Calculated properties

## Ca3WN3 (space group P6_3/m)
HSE06 results
computed bandgap energy: 0.0 eV

## Ba4Ca4ZnCd3 (space group Cm)
PET-OMAD-S (machine-learned potential) results
volume: 39 Å^3/atom

## YScCu2O4 (space group P-3m1)
PBEsol results
a-axis lattice constant: 3.366 Å
lattice parameter c: 11.27 Å

## MnSi2(001) surface (space group I4/mmm), 11.0 Å film
HSE06 results
computed bandgap energy: 0.0 eV

## MgBeZn2Te4(11-20) surface (space group P3m1), 8.5 Å film
HSE06 results
computed bandgap energy: 3.2 eV

## InSn5GaBi (space group P4/mmm)
GAM results
reflectivity at 589 nm: 90.56 %
real refractive index (589 nm): 1.276
589 nm extinction coefficient: 6.992
real refractive index (193 nm): 0.131
193 nm extinction coefficient: 2.142

## ScHfRuCo (space group F-43m)
MACE-MPA-0 (machine-learned potential) results
remark: without LO-TO splitting
highest-frequency Γ mode without LO–TO splitting: 231 cm⁻¹

## Hf2CSb(11-20) surface (space group R-3m), 10.1 Å film
HSE06 results
electronic DOS in a window of about ±0.2 eV centered on the Fermi energy: 0.404 states/eV per atom

## Rb2KRhCl6 (space group P-3m1)
HSE06 results
computed max. energy gap near EF: 3.639 eV
computed gap between the highest occupied and lowest unoccupied levels: 3.639 eV

## Sc2RuIr (space group Fm-3m), (110) surface, 6.7 Å film
HSE06 results
remark: doubtful: it includes the strain energy of another functional's geometry
γ_surf: 2.4 J m⁻²

## LaIn2BiSe4 (space group P2/m), As substituting for Se (next to 2 Bi, 3 In and 1 La), 1 in 16
LDA results
remark: doubtful: it includes the strain energy of another functional's geometry
ΔE_sub: 0.9 eV

## CaMgTi2O6 (space group R3), neutral O vacancy (4-fold site), 40-atom cell
HSE06 results
average displacement of first-nearest-neighbor atoms away from the defect site: 0.015 Å
maximum atomic displacement in the host lattice: 0.147 Å

## MgHg2S3 (space group Cmc2_1)
r²SCAN results
harmonic mean of the directional hole effective masses: 0.396 m₀

## TaSn3S8 (space group P-3m1), neutral tantalum-on-tin antisite defect (site 1 of 2), 36-atom cell
r2SCAN+D3(BJ) results
electronic DOS in a window of about ±0.4 eV centered on the Fermi energy: 0.213 states/eV per atom

## Y2Ni2Ga (space group Immm)
r²SCAN results
a-axis lattice constant: 4.181 Å
unit-cell edge length b: 5.321 Å
lattice parameter c: 8.251 Å

## HfNbTi3C5 (space group I4mm)
r²SCAN results
electronic DOS in a window of about ±0.4 eV centered on the Fermi energy: 0.210 states/eV per atom

## InGa4P4Sb (space group Cm)
PET-OMat-S (machine-learned potential) results
E_form: -0.3 eV/atom

## Na2AuCoO4 (space group Amm2), neutral native oxygen interstitial, 32-atom cell
r²SCAN results
remark: not the ground state; doubtful
total spin moment ms of the cell: 8 μB
largest atomic spin magnetic moment: 1.625 μB

## WGe2 (space group I4/mmm), Sn substituting for W, 1 in 9
r2SCAN+SOC results
electronic DOS in a window of about ±0.4 eV centered on the Fermi energy: 0.291 states/eV per atom

## As2O3, germanium substituting for arsenic (site 2 of 2) in a sheet, 1 in 8
WC results
computed max. energy gap near EF: 2.554 eV
computed gap between the highest occupied and lowest unoccupied levels: 0.855 eV

## ZrTiNbN3(110) surface (space group I4mm), 8.8 Å film
r²SCAN results
mean distance to the closest neighbouring atom: 2.122 Å
extent of the slab's atomic coordinates along the surface normal: 7.094 Å
shortest interatomic distance d_min: 2.033 Å

## Ti3MoRh(001) surface (space group Cmcm), 6.6 Å film
vdW-DF-C09 results
electronic DOS in a window of about ±0.2 eV centered on the Fermi energy: 0.915 states/eV per atom

## Ti2CrN3 (space group C2/m)
MACE-MPA-0 (machine-learned potential) results
E_form: -1.3 eV/atom

## TiNi2Si2 (space group I4/mmm), aluminum substituting for silicon, 10% Al
HSE06 results
electronic DOS in a window of about ±0.4 eV centered on the Fermi energy: 0.510 states/eV per atom